Simulation summary

a-InGaZnO4 obtained at a quenching rate of 270 K ps⁻¹, Zn atom (bonded to 4 O; to 5 O without the defect; 2.27 Å from the defect) at an O vacancy holding two H (charge +2; as one H on metal and a hydroxyl; the missing O was bonded to 1 In, 1 Ga and 2 Zn; nearest metals Ga at 1.8 Å, Zn at 2.1 Å, In at 2.3 Å, Zn at 2.5 Å and Zn at 3.3 Å) | r2SCAN (remark: such values missed their lab check; a learned potential made the glass) | ⁶⁷Zn quadrupole coupling constant (C_Q): -23.9 MHz | EFG tensor asymmetry: 0.52
a-InGaZnO (In:Ga:Zn = 1:3:2), Zn atom (bonded to 4 O; 3.38 Å from the defect) at interstitial H (charge -1; as H on metal; nearest metals Ga at 1.6 Å, Ga at 2.5 Å, Zn at 2.8 Å, Zn at 2.9 Å and Zn at 3.4 Å) | LAK on r2SCAN geometries (remark: such values missed their lab check; a learned potential made the glass; usually not the lowest form at this charge; includes a lasting rearrangement of the glass) | ⁶⁷Zn quadrupole coupling constant (C_Q): -18.5 MHz